Calculated properties

intermetallic LaPd4In2(001) surface (I4/mmm), top layer 2 In, then LaPd4 by r2SCAN → electron work function 4.2 eV
Ca6Ag3Ge5 (Cm), (20-1) surface, ending in CaAg over Ca by r2SCAN → electron work function 2.7 eV
nickel copper antimonide (NiCuSb2) (P-3m1), (10-10)-oriented surface, top layer Sb, then NiCu by r2SCAN → electron work function 4.6 eV
Al8C3N4 (R-3m), (10-14) surface, ending in AlN over Al2C by r2SCAN → electron work function 3.1 eV
intermetallic Zr5Ga(110) surface (Cmmm), top layer a half layer of Zr, then Zr and Zr by r2SCAN → electron work function 3.4 eV
intermetallic Mg4Ag2In5(001) surface (P2/m), top layer a half layer of In, then MgIn by r2SCAN → electron work function 4.0 eV
europium rhodium germanide (EuRhGe3) (I4mm), (001)-oriented surface, top layer Rh, then 2 Ge by r2SCAN → electron work function 4.5 eV
intermetallic Pu2Pt2In(110) surface (P4/mbm), top layer a half layer of In, then Pu by r2SCAN → electron work function 3.7 eV
magnesium nickel silicide (MgNi6Si6) (P6/mmm), (0001)-oriented surface, top layer MgSi2, then 3 Ni by r2SCAN → electron work function 4.3 eV
yttrium rhodium boride (Y2RhB10) (Pbam), (100)-oriented surface, top layer B, then Rh by r2SCAN → electron work function 4.8 eV
chromium nitride (CrN) (P-6m2), (10-11)-oriented surface, top layer Cr, then N by r2SCAN → electron work function 3.5 eV
intermetallic VPt(001) surface (P4/mmm), top layer a half layer of Pt, then V by r2SCAN → electron work function 4.5 eV
intermetallic Nd5Ga3(101) surface (I4/mcm), top layer Nd, then Nd and Ga by r2SCAN → electron work function 2.7 eV
intermetallic La2InBi5(110) surface (Cmmm), top layer a half layer of InBi, then Bi by r2SCAN+rVV10 → electron work function 3.9 eV
MnIrSi (Pnma), (001) surface, ending in Mn over Si by r2SCAN → electron work function 4.2 eV
intermetallic Ba5InGa2(101) surface (I4/mcm), top layer In, then Ba by r2SCAN → electron work function 2.8 eV
GeTeZr(001) surface (P4/nmm), top layer Te, then Zr by r2SCAN → electron work function 4.8 eV
intermetallic ScMg2Ag(100) surface (F-43m), top layer MgAg, then ScMg by r2SCAN → electron work function 3.6 eV
intermetallic V3Cr3Ga2(01-12) surface (R32), top layer VCr, then VCr and 2 Ga by r2SCAN → electron work function 4.3 eV
lanthanum tin nitride (La3SnN2) (Pmmn), (010)-oriented surface, top layer N, then La by r2SCAN+rVV10 → electron work function 2.9 eV
strontium rhodium boride (Sr3Rh8B6) (Fmmm), (010)-oriented surface, top layer Sr3Rh2, then 3 B by r2SCAN → electron work function 3.6 eV
Y2Co12P7 (P-6), (0001) surface, ending in YCo6P3 over YCo6P4 by r2SCAN → electron work function 4.2 eV
intermetallic CaCu4Al8(101) surface (I4/mmm), top layer a half layer of Al, then CaCu2Al2 by r2SCAN → electron work function 3.9 eV
SmOs4B4 (P42/n), (001) surface, ending in Os2B2 over Sm by r2SCAN → electron work function 4.4 eV